Calculated properties

binary-encounter-Bethe (BEB) theory on G0W0 levels//ωB97X-D3(BJ) gives gaseous CF3CH2OCF2CHF2 (name: 1,1,2,2-tetrafluoroethyl 2,2,2-trifluoroethyl ether) (remark: not checked against measurements) an electron energy at the ionization cross section maximum of 112 eV.